DFT results

Crystal; Space group; System; Functional; Remark; Result
Ga3AlNP3; P3m1; Zn substituting for Ga (next to 1 N), 1 in 12; r²SCAN; -; "lattice parameter along the a axis 3.683 angstrom; unit-cell edge length c 12.23 angstrom; average distance from the dopant site to its nearest neighbor 1.988 angstrom; relative variation of the volume per atom -0.491 %"
VMn2Se3; Pm; Cr substituting for Mn (8-fold site), 1 in 8; rVV10; -; "lattice parameter along the a axis 7.097 angstrom; unit-cell edge length b 3.552 angstrom; unit-cell edge length c 9.787 angstrom; ⟨d⟩ from the doped site to its 8 NNs 2.583 angstrom; relative variation of the volume per atom -0.704 %"
tetragonal BaScSn(100) surface; P4/nmm; 9.9-Å-thick slab; PBEsol; -; WF 2.9 eV
monoclinic Zr5TiPt4Ni2; Pm; -; r²SCAN; doubtful: the cell and its end members may not have kept one structure; alloy formation enthalpy from the P21/m parent compounds Ti3Pt2Ni and Zr3Pt2Ni 7.909 meV per atom
Nb4Sn3; I4/mmm; (101) surface, 10.6 Å film; LDA; -; near-Fermi-level density of states (DOS, window half-width ≈ 0.2 eV) 0.764 states/eV per atom
tetragonal YTiIr2Al(100) surface; I-4m2; 4.0-Å-thick slab; r²SCAN; -; WF 3.8 eV
monoclinic In3Si3PTe8; C2/m; far configuration; PBEsol+D3(BJ); doubtful: it includes the strain energy of another functional's geometry; E_int of the pair (< 0 for attraction) -0.109 eV
monoclinic SrTaF7; P2_1/m; -; r2SCAN+rVV10+SOC; -; heat of formation -3.9 eV/atom
orthorhombic Ba3SiI2; Fddd; -; HISS; -; theoretical band-gap energy 0.7 eV
orthorhombic Y2RuNiGa4; Amm2; -; optPBE-vdW; -; near-Fermi-level density of states (DOS, window half-width ≈ 0.4 eV) 0.628 states/eV per atom
Ni8Ga2Sb; -; (001) film, film thickness ~11 Å, plane indexed on the ordered lattice, Ru replacing the outermost Ni atoms; HSE06; doubtful; WF 4.2 eV
monoclinic LuAlTa2O8; P2; -; r²SCAN; doubtful: the cell and its end members may not have kept one structure; alloy formation enthalpy from the P2/c parent compounds LuTaO4 and AlTaO4 58.25 meV per atom
orthorhombic Ir3Ni(110) surface; Pmmm; 6.5-Å-thick slab; r²SCAN; -; WF 5.3 eV
Ca3Sc3ZnS8; R-3m; neutral Zn-on-Sc antisite, 60-atom cell; LDA; doubtful; near-Fermi-level density of states (DOS, window half-width ≈ 0.4 eV) 0.228 states/eV per atom
RuPtNi2Al2; P4mm; (110) surface, 9.9 Å film; r²SCAN; -; specific surface energy 2.0 J/m²
hexagonal rubidium nickel tribromide(10-10) surface; P6_3/mmc; 12.5-Å-thick slab; HSE06; not the ground state; magnetic moment 0.4 Bohr magnetons per atom
tetragonal zirconium monotelluride; P4/nmm; sheet, layer count 1; r2SCAN+D3(BJ); -; "average nearest-neighbor distance ⟨dNN⟩ 2.954 angstrom; thickness d from the bottommost to the topmost atom 4.305 angstrom; lattice parameter along the a axis 3.774 angstrom"
NiFe; -; (110) film, about 9 Å thick ({100} on the underlying cubic axes), with Ru for the outermost Fe; r²SCAN; -; theoretical band-gap energy 0.0 eV
monoclinic WAl5; C2/c; Mo_W, 1/6 substitution; HSE06; doubtful: it includes the strain energy of another functional's geometry; ΔE_sub -0.6 eV
Mg2Zr2Zn; -; (001) film, ≈10-Å-thick layer, indices in the ordered crystal's lattice basis; r²SCAN; -; theoretical band-gap energy 0.0 eV
4H hexagonal elemental silver; -; Zn_Ag (site 2 of 2), 1/36 substitution; PBEsol; doubtful; ΔE_sub -0.3 eV
GaInSbAs; P1; -; SevenNet-l3i5 (machine-learned potential); -; volume 30 A^3/atom
InSiTe3; -; Vac_In (q = 0) in a sheet, 30-atom supercell; HSEsol; doubtful: the run may have ended in a false, metastable or unconverged electronic or spin state; "theoretical widest DOS gap near the Fermi level EF 0.852 eV; total magnetic moment per cell 1 μB; largest local spin magnetic moment μ_spin 0.105 μB"
CaLa4Ag5; P4/mmm; (110) surface, 5.2 Å film; HSE06; doubtful: it includes the strain energy of another functional's geometry; specific surface energy 0.7 J/m²